Formula, Symmetry, Theory, Result
orthorhombic Ba-Pd-Sn-Bi compound BaPdSnBi, Cmcm, r²SCAN+rVV10, plasma frequency 3.85 eV; rms band velocity at the Fermi level 6.61 ×10⁵ m/s; ρλ 23.1 ×10⁻¹⁶ Ω m²; smallest principal plasma frequency 2.71 eV; largest principal value of ω_p 4.41 eV; best-axis ρλ 18.3 ×10⁻¹⁶ Ω m²
orthorhombic V-Ni-Pt compound VNiPt, Pmmn, r²SCAN, plasma frequency 4.91 eV; rms band velocity at the Fermi level 4.14 ×10⁵ m/s; ρλ 8.84 ×10⁻¹⁶ Ω m²; smallest principal plasma frequency 1.94 eV; largest principal value of ω_p 6.70 eV; best-axis ρλ 4.90 ×10⁻¹⁶ Ω m²
monoclinic Ca-Ag-Ga compound Ca2Ag3Ga2, C2/m, r²SCAN, plasma frequency 4.09 eV; rms band velocity at the Fermi level 5.79 ×10⁵ m/s; ρλ 19.0 ×10⁻¹⁶ Ω m²; smallest principal plasma frequency 2.61 eV; largest principal value of ω_p 5.47 eV; best-axis ρλ 11.5 ×10⁻¹⁶ Ω m²
hexagonal Zr-Pd-Zn compound Zr3Pd3Zn2, P6_3/mcm, r²SCAN, plasma frequency 3.24 eV; rms band velocity at the Fermi level 2.82 ×10⁵ m/s; ρλ 14.5 ×10⁻¹⁶ Ω m²; smallest principal plasma frequency 2.87 eV; largest principal value of ω_p 3.89 eV; best-axis ρλ 10.2 ×10⁻¹⁶ Ω m²
rhombohedral Y-Mg-Pd-Al compound YMgPd4Al2, R-3m, r²SCAN, plasma frequency 5.58 eV; rms band velocity at the Fermi level 6.92 ×10⁵ m/s; ρλ 11.8 ×10⁻¹⁶ Ω m²; smallest principal plasma frequency 4.82 eV; largest principal value of ω_p 5.93 eV; best-axis ρλ 10.7 ×10⁻¹⁶ Ω m²
NbRuIrPt, Pmmm, r²SCAN, plasma frequency 5.57 eV; rms band velocity at the Fermi level 6.81 ×10⁵ m/s; ρλ 11.3 ×10⁻¹⁶ Ω m²; smallest principal plasma frequency 5.09 eV; largest principal value of ω_p 6.10 eV; best-axis ρλ 9.32 ×10⁻¹⁶ Ω m²
rhombohedral Sr-Cu-Zn compound SrCuZn2, R3m, r²SCAN, plasma frequency 5.88 eV; rms band velocity at the Fermi level 8.44 ×10⁵ m/s; ρλ 13.0 ×10⁻¹⁶ Ω m²; smallest principal plasma frequency 3.40 eV; largest principal value of ω_p 6.79 eV; best-axis ρλ 10.2 ×10⁻¹⁶ Ω m²
cubic magnesium chromium hydride Mg2CrH6, Fm-3m, r²SCAN, plasma frequency 3.30 eV; rms band velocity at the Fermi level 4.28 ×10⁵ m/s; ρλ 21.1 ×10⁻¹⁶ Ω m²; spin polarization of the current -100 %
tetragonal calcium indium arsenide Ca5In2As, I4/mcm, r²SCAN, plasma frequency 2.17 eV; rms band velocity at the Fermi level 3.49 ×10⁵ m/s; ρλ 43.2 ×10⁻¹⁶ Ω m²; smallest principal plasma frequency 0.55 eV; largest principal value of ω_p 2.63 eV; best-axis ρλ 30.5 ×10⁻¹⁶ Ω m²
orthorhombic Al3Cu2FeZr2Hf, Amm2, r²SCAN, plasma frequency 1.83 eV; rms band velocity at the Fermi level 1.65 ×10⁵ m/s; ρλ 26.8 ×10⁻¹⁶ Ω m²; smallest principal plasma frequency 1.58 eV; largest principal value of ω_p 1.97 eV; best-axis ρλ 21.7 ×10⁻¹⁶ Ω m²
VCr2Ni9, P4/mmm, r²SCAN, plasma frequency 3.02 eV; rms band velocity at the Fermi level 2.52 ×10⁵ m/s; ρλ 16.7 ×10⁻¹⁶ Ω m²; smallest principal plasma frequency 2.13 eV; largest principal value of ω_p 3.38 eV; best-axis ρλ 13.5 ×10⁻¹⁶ Ω m²
tetragonal Y-Pt-Zn compound YPt2Zn2, I4/mmm, r²SCAN, plasma frequency 5.50 eV; rms band velocity at the Fermi level 7.20 ×10⁵ m/s; ρλ 12.2 ×10⁻¹⁶ Ω m²; smallest principal plasma frequency 5.39 eV; largest principal value of ω_p 5.72 eV; best-axis ρλ 12.1 ×10⁻¹⁶ Ω m²
tetragonal Nb-Mo compound Nb5Mo4, I4/mmm, r²SCAN, plasma frequency 6.73 eV; rms band velocity at the Fermi level 6.99 ×10⁵ m/s; ρλ 8.07 ×10⁻¹⁶ Ω m²; smallest principal plasma frequency 6.19 eV; largest principal value of ω_p 7.69 eV; best-axis ρλ 6.21 ×10⁻¹⁶ Ω m²
tetragonal Au-In-Ga compound Au5InGa, P4/mmm, r²SCAN, plasma frequency 7.79 eV; rms band velocity at the Fermi level 11.9 ×10⁵ m/s; ρλ 9.92 ×10⁻¹⁶ Ω m²; smallest principal plasma frequency 7.64 eV; largest principal value of ω_p 7.86 eV; best-axis ρλ 9.72 ×10⁻¹⁶ Ω m²
monoclinic gold tin antimonide Au4SnSb2, C2/c, r²SCAN, plasma frequency 3.74 eV; rms band velocity at the Fermi level 6.00 ×10⁵ m/s; ρλ 22.7 ×10⁻¹⁶ Ω m²; smallest principal plasma frequency 3.44 eV; largest principal value of ω_p 4.13 eV; best-axis ρλ 19.5 ×10⁻¹⁶ Ω m²
cubic Nb-Mn compound NbMn, Pm-3m, r²SCAN, plasma frequency 5.19 eV; rms band velocity at the Fermi level 7.04 ×10⁵ m/s; ρλ 13.0 ×10⁻¹⁶ Ω m²
tetragonal La-Zn-Ga compound LaZn6Ga2, P4/mmm, r²SCAN, plasma frequency 5.49 eV; rms band velocity at the Fermi level 8.91 ×10⁵ m/s; ρλ 15.6 ×10⁻¹⁶ Ω m²; smallest principal plasma frequency 5.48 eV; largest principal value of ω_p 5.51 eV; best-axis ρλ 14.4 ×10⁻¹⁶ Ω m²
monoclinic Sc5SiTe5, C2/m, r²SCAN+rVV10, plasma frequency 2.50 eV; rms band velocity at the Fermi level 4.81 ×10⁵ m/s; ρλ 38.7 ×10⁻¹⁶ Ω m²; smallest principal plasma frequency 2.30 eV; largest principal value of ω_p 2.83 eV; best-axis ρλ 31.7 ×10⁻¹⁶ Ω m²
YIr2Al10, Cmcm, r²SCAN, plasma frequency 2.70 eV; rms band velocity at the Fermi level 3.84 ×10⁵ m/s; ρλ 28.3 ×10⁻¹⁶ Ω m²; smallest principal plasma frequency 2.37 eV; largest principal value of ω_p 2.93 eV; best-axis ρλ 23.1 ×10⁻¹⁶ Ω m²
HfCu4Si2, P42/mnm, r²SCAN, plasma frequency 4.29 eV; rms band velocity at the Fermi level 5.49 ×10⁵ m/s; ρλ 16.2 ×10⁻¹⁶ Ω m²; smallest principal plasma frequency 4.22 eV; largest principal value of ω_p 4.44 eV; best-axis ρλ 15.2 ×10⁻¹⁶ Ω m²
VPd2Pt6, C2/m, r²SCAN, plasma frequency 3.99 eV; rms band velocity at the Fermi level 2.91 ×10⁵ m/s; ρλ 10.5 ×10⁻¹⁶ Ω m²; smallest principal plasma frequency 3.06 eV; largest principal value of ω_p 4.78 eV; best-axis ρλ 8.08 ×10⁻¹⁶ Ω m²
Ag2Ni2O5, Fmmm, r²SCAN+U, plasma frequency 1.60 eV; rms band velocity at the Fermi level 1.93 ×10⁵ m/s; ρλ 43.8 ×10⁻¹⁶ Ω m²; smallest principal plasma frequency 0.82 eV; largest principal value of ω_p 2.12 eV; best-axis ρλ 31.4 ×10⁻¹⁶ Ω m²
tetragonal Mn-Al compound MnAl3, I4/mmm, r²SCAN, plasma frequency 4.00 eV; rms band velocity at the Fermi level 4.77 ×10⁵ m/s; ρλ 15.6 ×10⁻¹⁶ Ω m²; smallest principal plasma frequency 3.36 eV; largest principal value of ω_p 4.28 eV; best-axis ρλ 13.9 ×10⁻¹⁶ Ω m²
hexagonal tantalum indium tin carbide Ta4InSnC2, P-6m2, r²SCAN, plasma frequency 4.90 eV; rms band velocity at the Fermi level 6.05 ×10⁵ m/s; ρλ 13.6 ×10⁻¹⁶ Ω m²; smallest principal plasma frequency 2.03 eV; largest principal value of ω_p 5.82 eV; best-axis ρλ 9.80 ×10⁻¹⁶ Ω m²